1. orthorhombic Li3FeO4 [Cmmm]: a learned potential, Reuss's bound at 300 K, on a structure that the potential relaxed and DFT didn't Reuss bulk modulus at 300 K from a machine-learning interatomic potential 99.6 GPa
2. KSrP [P4/nmm]: HSE06 calculated min. direct gap 1.91 eV
3. κ-Ga2O3: r²SCAN total magnetic moment per atom 0.0 μ_B/atom
4. trigonal AgScS2 [P-3m1]: r²SCAN+rVV10 total magnetic moment per atom 0.0 μ_B/atom